According to ωB97M-V//ωB97X-D3(BJ), the gas-phase dissociative ionization e⁻ + Ta(NEt2)3 → Ta(NEt2)2⁺ (rearranged) + NEt2 + 2 e⁻ (remark: not checked against measurements; a ground state's spin is unsure; spin-contaminated) has a thermochemical threshold E_th(0 K) of 9.13 eV.
According to RPBE//rev-vdW-DF2, CoH(PF₃)₃/Co(0001) (remark: the same calculation in rev-vdW-DF2 missed its lab check; some starts fell apart, so it may be short-lived) has a ΔE_form (ref. Co(s), HF(g), PH₃(g), H₂(g)) of -4.44 eV.
At the PBEsol on r²SCAN geometries level, an added Ga atom in a-SiN:H (H content 20 at.%) (charge 0 e, most stable site in each amorphous cell, cell-averaged) (remark: not checked against measurements; the glass is a bond-switching model; the guest binds to a flaw of the glass in some cells) shows a solution energy with respect to elemental bulk Ga of 1.63 eV and a solution energy referenced to the isolated Ga atom of -1.43 eV.
According to HSE06-D3(BJ)//r²SCAN+rVV10, the reaction O-H* + HfCl4 → O-HfCl3* + HCl at a full inhibitor layer of aniline (bound by aniline + OH* → C6H6N* + H2O; 4.2 per nm²), less one molecule per cell, on a-HfO₂ slab with 6.7 surface OH per nm² (surface cell area 1.19 nm²) (remark: not checked against measurements; from a constrained structure, not a true saddle; one patch of a glass that a learned potential made; the top may be a constrained point on the way into the layer) has a transition-state level, with the zero of energy at the separated reactants of -0.61 eV and a transition-state energy difference between the inhibited and uninhibited surfaces (inhibited − uninhibited, each at its best site) of 1.15 eV.
According to r²SCAN-D4//ωB97X-D3(BJ), gaseous Ti(SMe)4 (name: tetrakis(methanethiolato)titanium) (remark: not checked against measurements) has an IE_v of 8.17 eV, an adiabatic ionization energy (rearranged cation) of 7.79 eV, a VEA of 1.16 eV, an adiabatic electron affinity of 1.75 eV and a VDE of the anion of 2.03 eV.
At the a collision-limit estimate on ωB97M(2)//PBE0-D3(BJ) level, the gas-phase reaction Ge(NMe2)(OiPr)3 → Ge(NMe2)(OiPr)2 + OiPr (remark: not checked against measurements) shows a log10(k∞,max/s⁻¹) at 200 °C of -22.7, a log10(k∞,max/s⁻¹) at 300 °C of -15.1 and a log10(k∞,max/s⁻¹) at 400 °C of -9.7.
According to RPBE//rev-vdW-DF2, CH₃C(O)O(ads) → CH₂C(O)O(ads) + H(ads) on the Ir(111) surface has an activation energy from the adsorbed reactant of 1.68 eV.
According to r²SCAN-D4//ωB97X-D3(BJ), the exchange reaction MoO₂Br₂(g) + SiH₃N(CH₃)₂(g) → MoO₂(N(CH₃)₂)Br(g) + SiH₃Br(g) (remark: not checked against measurements) has a singlet TS enthalpy relative to isolated reactants (T = 298 K) of 26.7 kJ/mol.
At the CCSD(T)//ωB97X-D3(BJ) level, the gas-phase dissociative electron attachment e⁻ + B(vinyl)3 → B(vinyl)2 + C2H3⁻ (remark: not checked against measurements) shows a thermochemical threshold E_th(0 K) of 4.04 eV.
At the ωB97M-V//ωB97X-D3(BJ) level, the reaction AlH(OH₂)(g) + e⁻ → Al(OH₂)⁺(g) + H(g) + 2e⁻ (remark: not checked against measurements; a structure keeps a stray imaginary mode) shows a thermochemical threshold E_th(0 K) of 7.99 eV.
At the rev-vdW-DF2 level, Si in place of one Mo atom 5.0 Å below the Si-terminated tetragonal MoSi2(112) surface shows a vertical offset of Si above the highest atoms of the clean substrate of -4.71 angstrom, a shift of Si from its lattice site of 0.36 angstrom, a distance from the Si atom to its nearest Si neighbor of 2.51 angstrom, a nearest-neighbor Si–Mo distance of 2.91 angstrom, a net charge on silicon (Bader partitioning) of -0.04 e and a Δr_max (host atoms) of 0.39 angstrom.
According to ωB97X-D3(BJ), gaseous Fe(OH) (name: hydroxoiron) (remark: a ground state's spin is unsure) has a distance between the iron and oxygen atoms of 1.799 angstrom.
At the HSE06 level, interstitial H in loosely packed, low-density amorphous InGaZnO₄ (4.75 g/cm³) (168-atom cell, configuration 6, Fermi energy at the conduction band edge, ½H₂ reference) (remark: a learned potential made the glass; not checked against measurements; includes a lasting rearrangement of the glass) shows a minimum E_form over sites (q = -1, hydroxyl next to 2 trapped electrons) of -0.69 eV.
At the r²SCAN+rVV10 level, ZrO₂:Ni (Pca2₁, 3.12% cation-site substitution, 1.56% of O sites vacant for charge balance) (unstressed, one Zr₃₁NiO₆₃ SQS, uniform polarization inversion, SA-type oxygen displacement across the cation planes, Pbcm structure on the path) shows a mean anion displacement relative to the cations of 0.715 angstrom and an effective charge per anion over the polarization reversal path of -2.00 e.
At the rev-vdW-DF2 level, the Mo(cyclo[CCHCHCHCH])(CO)₂(NO) surface species on (321)-oriented molybdenum (remark: this method missed its lab check) shows an energy of formation from Mo(s), CH₄(g), H₂O(g), NH₃(g) and H₂(g) of 5.68 eV.
At the r2SCAN level, slip by 1/2[1-10] on (111) in SiC in F-43m (in the shuffle set, under 2% tensile biaxial strain in the plane) shows a magnitude of the slip vector of 3.142 angstrom.
At the r²SCAN-D4//ωB97X-D3(BJ) level, the gas-phase dissociative electron attachment e⁻ + GeHI → GeI + H⁻ (remark: not checked against measurements) shows a thermochemical threshold E_th(0 K) of 1.99 eV.
According to r²SCAN+rVV10, a C atom (bonded to H and 2 N) of gaseous imidazole (molecule in vacuo) has a C-H bond distance of 1.08 angstrom, a min. C-N bond distance of 1.31 angstrom and a maximum C–N bond length of 1.36 angstrom.
At the r²SCAN ΔSCF on r²SCAN+rVV10 geometries level, a surface O atom (bonded to 3 Al, and to Mg of the adsorbate; 0.1 Å below the adsorbate-free surface's top heavy atom; one of 3 alike) beside intact adsorbed MgCp2 on pristine α-Al₂O₃(0001) (coverage 0.73 × 10¹⁴ cm⁻²) (remark: its lab check passed, but had no case like this; partly dissociated, with a bond stretched by over 18%) shows an O 1s binding energy (referenced to the vacuum level of the adsorbate-free surface, calibrated to one measured line) of 535.58 eV, an oxygen 1s core-electron binding energy shift (ΔCEBE) from the same level in the substrate of 0.24 eV, an O 1s initial-state shift vs. the substrate line of 0.10 eV and a ΔBE_final(O 1s) vs. substrate peak of 0.14 eV.
At the r²SCAN+rVV10 level, NaCl-type Al₀.₆₇Sc₀.₃₃N with zinc substituting for 18.8% of the cations and charge-balancing vacancies at 6.25% of the nitrogen positions (fully relaxed Al₂₃Sc₁₆Zn₉N₄₅ supercell, one special quasi-random structure) shows a mean net Bader charge of Al of 2.51 e, a mean net Bader charge of Sc of 1.88 e, a mean net Bader charge of Zn of 1.07 e and a mean net Bader charge of N of -2.17 e.
At the PBEsol level, antisite mixing between the sublattices of titanium monoaluminide in P4/mmm (long-range atomic order 0.90, ordered limit 1, random limit 0) shows a theoretical density of 3.92 g/cm^3 and a volume dilatation referred to a perfect lattice of as many sites (uncertain by no less than 0.5 percentage points) of 0.3 %.
According to PBEsol ΔSCF on HSE06 geometries, a Si atom (bonded to 1 O at 1.64 Å and 3 Si at 2.33 to 2.35 Å; 2.9 Å from the defect's centre; 2.4 Å into the Si from the interface) at a regular Si-Si bond with added F (charge 0; spin moment 1 μB; 0.5 Å into the Si from the interface) in a stack of SiO₂/Si(001) stack (structure 3) (remark: atoms' shifts narrowly missed their lab check; one small model of the interface; the mean of any spin-split line; the passivant doesn't stay bonded at the defect; the named bond stays whole, and another breaks; the frozen core made Si's shifts 12% too large in test molecules) has a ΔE_B(Si 2p) referenced to the mean E_B inside the Si without the defect of 0.49 eV.
At the BEEF-vdW on rev-vdW-DF2 geometries level, an ordered monolayer of the thiol C18H38S (R-SH → RS* + H*, R = octadecyl, H* on a surface anion) on bare wurtzite ZnO(10-10) (3.98 molecules/nm², 2 per cell) (remark: not checked against measurements) shows a reaction energy per molecule relative to the uncoated surface and gas-phase molecules (negative = favorable) of -2.78 eV.
At the a collision-limit estimate on PBE0-D3(BJ) level, the gas-phase reaction GeMe3Br → GeMe3 + Br (remark: not checked against measurements) shows a log10(k∞,max/s⁻¹) at 200 °C of -24.3, a log10(k∞,max/s⁻¹) at 300 °C of -17.2 and a log10(k∞,max/s⁻¹) at 400 °C of -12.2.